Simulation summary

1. monoclinic HfO2 (P21/c), C on O's site next to Lu on Hf's site, charge 0, spin 1/2, on the O site with 3 Hf at a mean 2.08 Å, about C1 symmetry, nucleus: Lu with 6 O at 2.15 to 2.33 Å, part of the defect, 2.86 Å from the atom with the most spin: PBEsol on HSE06 geometries spin-up minus spin-down electron count in the atom's Voronoi cell 0.003 electrons
2. 4H-SiC (P6₃mc), Ca_Si, 4H polytype, charge +1, spin 3/2, on the quasi-cubic site of Si, about Cs symmetry, nucleus: C with 3 Si at 1.85 to 1.86 Å and 1 Ca at 2.25 Å, with the most spin, mean of 2 alike: r²SCAN on HSE06 geometries (remark: a state with opposed spins is lower; the ground state is unsure) spin-up minus spin-down electron count in the atom's Voronoi cell 0.565 electrons